Within DFT-LDA, ordered Cd0.5Zn0.5 (Fd-3m) is found to have a V/N of 17 A^3/atom.